DFT results

* Zr3Ta2Ti3Si8 in Pm, neutral tantalum vacancy (site 2 of 2), 32-atom cell, from the pure elements: r²SCAN formation energy E_f 2.2 eV